According to an independent-particle absorption spectrum with spin-orbit coupling (PBE, with HSE06's shift), CsLiPtSe3 [P2_1/m] (gap: HSE06, wavelength: 589, thickness: 500) has a calculated height of the onset of absorption above the band gap with spin-orbit coupling of 0.31 eV, a spread of the onset of absorption between polarisations with spin-orbit coupling of 0.27 eV, an absorption coefficient at 589 nm with spin-orbit coupling of 10.23 per μm, a limiting solar efficiency of a film 500 nm thick with spin-orbit coupling of 22.9 %, a refractive index at 589 nm with spin-orbit coupling of 3.80 and a birefringence at 589 nm with spin-orbit coupling of 0.901.